Calculated properties

According to HISS+SOC, a (11-20)-oriented surface of trigonal PbVAsO6 (#149) (7.5 Å thick) (remark: doubtful: it includes the strain energy of another functional's geometry) has a surface energy of 0.29 J/m². According to BLYP, a (11-20)-oriented surface of rhombohedral RuNi2Cu (#160) (3.8 Å thick) has a work function of 3.88 eV. According to r²SCAN, Al substituting for Pb in orthorhombic CsPbCl3 (Pnma) (25% Al) (remark: doubtful) has a net spin moment of the cell of 0.333 μB and a largest spin moment on one atom of 0.060 μB. At the rVV10 level, rhombohedral Mn2Fe2Ni3 (#160) shows a density of states within about 0.4 eV of the Fermi level of 1.619 states/eV per atom, a spin polarisation near the Fermi level of -11.30 % and a largest spin moment on one atom of 2.584 μB. According to r²SCAN, tetragonal BaSrGa6In2 (#99) has a volume of 23.9 Å³ per atom. At the GGA-PBEsol level, triclinic CaMg3Nb2N6 (#1) shows a volume of 12.9 Å³ per atom. At the SevenNet-l3i5 (machine-learned potential) level, a neutral vacancy on the K sublattice (V_K) in monoclinic K2ZnTe2 (#15) (30-atom simulation cell, with respect to the elemental phases) shows a formation energy of 1.87 eV. At the PBEsol+SOC level, KNaGdTaO5 (P4/nmm) (remark: doubtful) shows a largest spin moment on one atom of 6.733 μB and a largest orbital moment on one atom, in size of 0.017 μB.